crystal  space group  method  static permittivity behind the polarons
orthorhombic GaRhO₃  Pna2₁, orthorhombic  DFT (r2SCAN)  13.4
tetragonal Bi₂ScO₄I  P4/mmm, tetragonal  DFT (r2SCAN)  29.9
rhombohedral TeO₃  R-3c, rhombohedral  DFT (r2SCAN)  12.7
triclinic Hg₂GeF₆  P-1, triclinic  DFT (r2SCAN)  8.1
NaCuSe  P4/nmm  DFT (r2SCAN)  14.5